Simulation summary

Hf-site Ga near the a-HfO2/a-InGaZn4O7 interface, layer: amorphous HfO2, distance from interface 1: 1.0 Å, bonded atoms: 7 O; HISS (remark: one site in one model; includes a wider rearrangement of the stack; involves a charge at which the stack's own anions bond to each other; not converged with the cell's size; the same calculation in HSE06 missed its lab check); +1/-1 trap level above the valence band edge of amorphous InGaZn4O7: 1.93 eV